Crystal	Symmetry	System	Method	Surface energy [J/m2]
LaAcS<sub>4</sub>	Cm	(010) surface plane, 7.7 Å thick film	HSE	0.6
TiNb2Mo3	Cmm2	(010) surface, 4.5 Å film	GGA-PBEsol	2.6